Calculated properties

Compound, Case, Theory, Remark, Initial-state O 1s binding-energy shift (relative to its element's mean in the defect-free film) [eV], Initial-state O 1s binding-energy shift (relative to the same atom without the defect) [eV]
a-InGaZnO₄, "O atom (bonded to 1 In, 1 Ga and 1 Zn; 3.46 Å from the defect) at an O vacancy (charge 0; the missing O was bonded to 2 In, 1 Ga and 1 Zn; nearest metals In at 1.9 Å, Zn at 2.0 Å, Ga at 2.0 Å, In at 2.1 Å and Zn at 3.3 Å)", r²SCAN, not checked against measurements; a learned potential made the glass; with the core hole its sign may differ, 0.07, -0.11